Simulation summary

Crystal & Symmetry & System & Method & Result \\
\hline
SrNi2As2 & I4/mmm & (101) surface, 7.6 Å film & GGA-PBEsol & N(E) within ~0.2 eV of E$_{F}$ 0.591 states/eV per atom \\
orthorhombic Cs$_{2}$Rb$_{2}$Cl$_{3}$Br & Pmm2, no. 25 & Te incorporated on the Cl sublattice (next to 4 Br, 2 Cl, 4 Cs and 4 Rb), 16.7% Te-doped, +0.8% (100) epitaxial strain ({110} in tetragonal indexing) & GGA-PBE & length of lattice vector a 5.981 angstrom; lattice parameter b 5.921 angstrom; unit cell dimension c 8.395 angstrom; average of the 14 shortest interatomic distances from the doping site 3.958 angstrom; ΔV$_{atom}$/V$_{atom}$ 2.519 % \\
SrSi2 & P4332 & As substituting for Si, 1 in 16 & r²SCAN & length of lattice vector a 6.566 angstrom; average of the 3 shortest interatomic distances from the doping site 2.519 angstrom; ΔV$_{atom}$/V$_{atom}$ 1.052 % \\
monoclinic Mg$_{4}$ZnO$_{5}$ & C2/m, no. 12 & - & MACE-MPA-0 (machine-learned potential) & bulk modulus B$_{0}$ 152 GPa \\